Simulation summary

Calculations on Zr at the Mo position (Zr_Mo) in rhombohedral MoAl₅ (space group R3̄c) (substituted fraction x = 1/8) with BEEF-vdW yield a density of states within about 0.4 eV of the Fermi level of 0.243 states/eV per atom. Calculations on Ga at the Al position (Ga_Al) (13-fold site) in cubic Ti₆Pt₇Al₁₆ (space group Fm3̄m) (substituted fraction x = 1/16) with r²SCAN+SOC yield a density of states within about 0.4 eV of the Fermi level of 0.284 states/eV per atom. Calculations on monoclinic pentamagnesium digallide (space group C2/c) with LDA yield a density of states within about 0.4 eV of the Fermi level of 0.333 states/eV per atom. Calculations on a neutral Ga-on-Al antisite (Ga_Al) in tetragonal PdGa₄Al (space group I4/mcm) (24-atom supercell) with HSE06 (remark: doubtful) yield a density of states within about 0.4 eV of the Fermi level of 0.218 states/eV per atom. With PBEsol, we obtain for Ru at the Fe position (Ru_Fe) (site 1 of 6) in tetragonal Fe₆Pt₂PdNi (space group P4mm) (x_Ru = 16.7%) a density of states within about 0.4 eV of the Fermi level of 0.969 states/eV per atom, a spin polarisation near the Fermi level of -29.42 %, a net spin moment of the cell of 13.78 μB and a largest spin moment on one atom of 2.847 μB. Calculations on trigonal V₂CS₂ (space group P3̄m1) with rVV10 yield a density of states within about 0.4 eV of the Fermi level of 0.396 states/eV per atom. Calculations on a neutral Pt-on-Rh antisite (Pt_Rh) in tetragonal Ta₅RhPt₄ (space group P4/mmm) (40-atom supercell) with r²SCAN+D3(BJ)-ATM yield a density of states within about 0.4 eV of the Fermi level of 0.576 states/eV per atom. With r2SCAN, we obtain for Sn at the Ge position (Sn_Ge) in cubic MnIrCoGe (space group F4̄3m) (x_Sn = 12.5%) a density of states within about 0.4 eV of the Fermi level of 0.254 states/eV per atom, a net spin moment of the cell of 40.09 μB and a largest spin moment on one atom of 3.542 μB. Calculations on Pt substituting for Pd in Y3IrPd2Al3 (space group P31m) (1 in 6) with PBEsol yield a density of states within about 0.4 eV of the Fermi level of 0.697 states/eV per atom. Calculations on monoclinic HfTa₂SnSe₈ (space group P2/m) with r²SCAN-L yield a density of states within about 0.4 eV of the Fermi level of 0.230 states/eV per atom. With r²SCAN+D3(BJ), we obtain for monoclinic SrCa₂Cu₉ (space group C2/m) a density of states within about 0.4 eV of the Fermi level of 0.421 states/eV per atom. With OFR2, we obtain for TiV2Sn (space group P42/mmc) a density of states within about 0.4 eV of the Fermi level of 1.410 states/eV per atom.